PBEsol predicts that HgPbSeTe (P4mm, No. 99) has a ΔEf of -0.2 eV/atom.
MACE-MPA-0 (machine-learned potential) predicts that Sc4Sr3O9 (R3, No. 146) has an average volume per atom of 14 Å³/atom.
r2SCAN predicts that FeKSe2 (C2/c, No. 15) (-0.75% biaxial strain in the (001) plane) has a calculated band gap Eg of 1.0 eV.
vdW-DF-cx gives KLaSn2O6 (P4/mmm) (+2.4% uniaxial strain along [100]) an average volume per atom of 14 Å³/atom.
HSE06 predicts that FeHfSb (P6_3mc, No. 186) has a density of states within about 0.2 eV of the Fermi energy of 0.287 states/eV per atom, a spin polarisation near the Fermi level of -23.48 % and a highest spin moment of any atom of 2.376 μB.
PET-OMat-S (machine-learned potential) gives PtMoTiSi3 (Amm2, No. 38) a ΔEf of -0.4 eV/atom.
MACE-MPA-0 (machine-learned potential) gives copper germanium selenide (Cu2GeSe3) (Cm, No. 8) (remark: without LO-TO splitting) an ω_max(Γ) of 241 cm⁻¹.
r2SCAN predicts that Ni2AlIn (Pmma) (+2.4% shear strain between [010] and [100]) has an average nearest-neighbor distance of 2.463 Å, a shortest bond length from Al to its first coordination sphere of 2.397 Å and a largest Al–ligand distance in the first coordination shell of 2.945 Å.
PET-OMat-S (machine-learned potential) predicts that RuAgCo (P3m1) has a ΔEf of 0.3 eV/atom.
PET-MAD-S 1.6 (machine-learned potential) predicts that wurtzite MgSe (P63mc) (-0.75% uniaxial strain along [1-100]) has an average volume per atom of 26 Å³/atom.
SevenNet-l3i5 (machine-learned potential) predicts that CuAgCo2 (Cm, No. 8) has a bulk modulus K of 153 GPa.
HSE06+D3(BJ) gives C8H10Sb2 (P2_1/c, No. 14) an average volume per atom of 10 Å³/atom.
PBEsol gives AgNiCo8 (P3m1, No. 156) (+2% biaxial strain in the (11-20) plane) a density of states within about 0.2 eV of the Fermi energy of 0.832 states/eV per atom, a spin polarisation near the Fermi level of -62.30 %, a highest spin moment of any atom of 1.686 μB, an E_strained − E_unstrained of 9.713 meV/atom and an average in-plane normal stress (+ tensile, − compressive) of 7.055 GPa.
PET-OMat-S (machine-learned potential) gives UO3 (P212121) (+1.8% shear strain between [100] and [010]) an E_strained − E_unstrained of 1.336 meV/atom and a shear stress component of 1.719 GPa.
r2SCAN+D3(BJ) gives Bi2AsSe2 (C2/m) (at 6 GPa) an average volume per atom of 25 Å³/atom.
HSE06 predicts that Al3ReZr3Si2 (P-62m, No. 189) has an average volume per atom of 17 Å³/atom.
r2SCAN+rVV10 predicts that carbon disulfide (CS2) (Cmce, No. 64) (at 1 GPa) has an effective mass of electrons of 1.17 m₀.
SevenNet-l3i5 (machine-learned potential) predicts that Ac2SeTeBr2 (P-3m1, No. 164) has a ΔEf of -1.8 eV/atom.
PBEsol gives AgCa2LiCl6 (R3, No. 146) an effective mass of electrons of 0.48 m₀.
r2SCAN gives TlInSn2Bi2 (Pm) (remark: doubtful) a density of states within about 0.4 eV of the Fermi energy of 0.457 states/eV per atom.
HSE06 gives SbB4N5 (I-4, No. 82) (on the lattice of AlB4N5) a calculated band gap Eg of 0.7 eV.
HSE06 gives Au2Ag6Sb (Immm) an average volume per atom of 19 Å³/atom.
EAM (force field) gives Pt7Pd (Fm-3m) (+1.5% biaxial strain in the (001) plane) an E_strained − E_unstrained of 4.571 meV/atom and an average in-plane normal stress (+ tensile, − compressive) of 3.121 GPa.
SevenNet-0 (machine-learned potential) predicts that AgNaKRbF6 (F-43m, No. 216) has a softest optical mode frequency at q = 0 (negative if unstable) of -63.52 cm⁻¹.